Simulation summary

| compound | space group | system | method | remark | net magnetic moment of the simulation cell (spin only) [Bohr magnetons] |
|---|---|---|---|---|---|
| La2VIr4Si3 | No. 115 | Ge dopant on a Si site (Ge_Si) (5-fold site), site fraction 1/9 | OFR2 | doubtful | 2.413 |